Calculated properties

crystal	case	method	remark	result
AlN(0001), with NH2 on three in four of the top Al atoms and NH3 on the rest, carrying the product of Mo(CO)6 → Mo(CO)5* + CO	reaction Mo(CO)5* + H2 → Mo(CO)4(H2)* + CO, 1.00 nm² supercell, gas pressure 10 Pa	transition-state theory on rev-vdW-DF2//r2SCAN+rVV10	not checked against measurements; a lower path may exist; the ligand could probably leave far faster unaided; the polar slab has an unscreened field; the saddle may be that of another motion	log10 of the rate constant from the adsorbed state in s⁻¹ at 250 °C 0.5
a-In-Ga-O (cation ratio In:Ga = 1:5)	Ga atom (bonded to 4 O at 1.81 to 1.90 Å), quenched structure 2, no defects	LAK on r2SCAN geometries	such values missed their lab check; a learned potential made the glass	C_Q (e²qQ/h) of ⁷¹Ga 10.8 MHz
clean TiN(100)	reaction MoCl5 → MoCl4* + Cl* at a full inhibitor layer of butylphosphonic acid (bound by BuPO3H2 → PC4H10O3* + ½ H2; 5.6 per nm²), less one molecule per cell,, 1.78 nm² periodic slab model	optB88-vdW//r2SCAN+rVV10	not checked against measurements; an unconfirmed saddle	apparent activation energy relative to the separated reactants -0.85 eV; shift of the transition-state energy by the inhibitor, inhibited less uninhibited surface, each at its best site 4.22 eV
organosilicate glass (SiCOH) with two methyl groups to three Si (modelled as Si27C18O45H54)	reaction Si-CH3 + H2S → Si-SH + CH4 of one molecule with one Si-CH3 bond, at one 1.84 Å bond picked for a low product, with the attacked Si bonded to 3 O and 1 C, and the leaving C to 3 H and 1 Si at angles of 110°, 111° and 111° to the bond, with the molecule beside it, before it reacts	r2SCAN+rVV10	the glass is a bond-switching model	r(Si_attacked–C_leaving) 1.84 Å; separation between the Si under attack and the incoming molecule's S 5.97 Å; distance of the transferred hydrogen atom from the molecule's sulfur atom 1.34 Å; distance between the leaving C and the transferred H 3.69 Å
low-density non-crystalline InGaZnO₄ (mass density 4.75 g/cm³)	O atom (bonded to 1 Ga and 2 Zn; to 1 In, 1 Ga and 2 Zn without the defect; 3.21 Å from the defect) at interstitial H (charge -1; as a hydroxyl; nearest metals Zn at 2.6 Å, In at 2.8 Å, In at 2.8 Å, Zn at 2.9 Å and Zn at 3.1 Å)	LAK on r2SCAN geometries	such values missed their lab check; a learned potential made the glass; it may ionize in a larger cell; metals trap two of the electrons, and in HSE06 such forms are almost never as stable as charge +1	oxygen-17 quadrupolar coupling C_Q 4.48 MHz
gaseous Ru(CO)3(N2)⁻	doublet, anion of: tricarbonyl(dinitrogen)ruthenium	ωB97X-D3(BJ)	-	θ_max(C–Ru–N) 149 °
Be–Cd pair (neutral atoms, isolated)	in the lowest electronic state located	scalar-relativistic r2SCAN	-	splitting between the two lowest-energy electron configurations found (R = 2.2 Å) 0.62 eV; splitting between the two lowest-energy electron configurations found (R = 2.4 Å) 0.92 eV
cyclo[CCHCHCHCH](ads) → cyclo[CCCHCHCH](ads) + H(ads) on the Al-terminated (001) surface of θ-CuAl₂	-	harmonic transition-state theory on RPBE//rev-vdW-DF2	the surface itself rearranges	200 °C forward rate constant, log10(k/s⁻¹) 1.5; 300 °C forward rate constant, log10(k/s⁻¹) 3.6; 400 °C forward rate constant, log10(k/s⁻¹) 5.0; log10 of the reverse rate constant in s⁻¹ at 300 °C, per site at unit coverages 5.7
As in place of one Cu atom 2.5 Å below the Cu(110) surface	-	rev-vdW-DF2	this method missed its lab check on pure metals	reaction energy of As-for-Cu substitution by AsH₃ gas, with 3/2 H₂(g) and solid Cu as by-products -0.46 eV; energy of segregation from the corresponding site 3.7 Å deep to this site (negative if favorable) 0.04 eV
amorphous Al₂O₃ bearing 7.2 fluorine atoms per square nanometer	surface O atom (bonded to Al, and to Si of the adsorbate; level with the adsorbate-free surface's top heavy atom) beside intact adsorbed SiF4, coverage = 0.90/nm2	HSE06 ΔSCF on r2SCAN+rVV10 geometries	its lab check passed, but had no case like this; one small patch, and a learned potential made the glass; the surface is metastable, as it has a lower form; at best metastable, as a reacted form is lower; a bond of the surface opens	O 1s core-electron binding energy (CEBE) from the adsorbate-free substrate's vacuum level on a scale anchored to one measured line 538.48 eV; O 1s binding energy shift relative to the substrate peak 0.76 eV
CH₂N adsorbed on the Ru(101̄5) surface	-	rev-vdW-DF2	-	nearest-neighbour C_ads–Ru_surf distance 2.19 Å; nearest-neighbour N_ads–Ru_surf distance 2.02 Å; maximum C-H bond length within the adsorbate 1.15 Å; internal C-N bond length of the adsorbate 1.43 Å
a-In-Ga-O (cation ratio In:Ga = 1:2)	O atom (neighbours Ga at 1.88 Å (which has 5 O), Ga at 2.02 Å (6 O), In at 2.17 Å (6 O), In at 2.33 Å (6 O); 2.68 Å from the defect) at an O vacancy (charge +2; the missing O was bonded to 1 In and 2 Ga; nearest metals Ga at 2.1 Å, In at 2.1 Å, Ga at 2.2 Å, Ga at 2.6 Å and Ga at 3.4 Å)	LAK ΔSCF on r2SCAN geometries	not checked against measurements; a learned potential made the glass; includes a lasting rearrangement of the glass; without the cell's charged background, about 0.2 eV higher per unit of positive charge	O 1s chemical shift in binding energy, referenced to the average of all O sites in the defect-free film 0.25 eV
hexafluorobutadiene adsorbed on bare RuAl(110)	molecular adsorption, coverage 1.00 nm⁻²	vdW-DF2	at best metastable, as a reacted form is lower in r2SCAN+rVV10	shortest interfacial C-Ru bond, adsorbate C to substrate Ru 2.13 Å
reaction Al(N(CH3)2)2(CH3)* → Al(N(CH3)2)(CH3)* + N(CH3)2* on Al-terminated Al3Ti(110)	-	harmonic transition-state theory on rev-vdW-DF2	this method missed its lab check on barriers	200 °C forward rate constant, log10(k/s⁻¹) 5.0; 300 °C forward rate constant, log10(k/s⁻¹) 6.4; 400 °C forward rate constant, log10(k/s⁻¹) 7.4; log10 of the reverse rate constant in s⁻¹ at 300 °C, per site at unit coverages 4.9; log10 of the reaction probability per gas-surface collision at 300 °C 0.0
bare W(110) surface	full inhibitor layer of (3-aminopropyl)triethoxysilane (bound by APTES → SiC7H18NO2* + C2H5O*), 1.48 nm² periodic slab, molecular surface concentration 1.3 nm⁻²	RPBE//r2SCAN+rVV10	r2SCAN+rVV10 missed its lab check on layers' densities and losses	reaction energy per molecule, averaged over the layer 0.15 eV; re-adsorption reaction energy of the least strongly bound molecule 1.11 eV
ion-pair production in the gas phase (e + CFBr₂I → CFBrI⁺ + Br⁻ + e)	-	ωB97M-V//ωB97X-D3(BJ)	not checked against measurements	thermochemical reaction threshold ΔE(0 K) 7.00 eV